a rearranged form of fluorinated rutile TiO2(110), with terminal F and bridging F, after replacing 1.7 O per nm² by 2 F each (simulation cell with a 1.15 nm² cross-section parallel to the surface) was studied in r2SCAN+rVV10 (remark: a rebuilt layer, which a real surface needn't reach; from a provisional projection; sensitive to the slab's thickness), where its F-Ti ICOHP (avg.), added F attached to 2 Ti equals -3.15 eV and its mean BO(F–Ti) by ICOBI, added F bonded to 2 Ti equals 0.39.